When Li2SiSeS2 in Cc is calculated with r2SCAN+D3(BJ), the ΔH_mix relative to Li2SiSe3 (Cc) and Li2SiS3 (Cc) is -9.760 meV atom⁻¹.